formula & space group & case & method & longest La bond length in the first coordination shell [Å] & average transverse strain [%] \\
\hline
Ag2 La1 Na1 Zn2 & #8 & -0.8% uniaxial deformation along [010] & GGA-PBEsol & 3.772 & 0.281 \\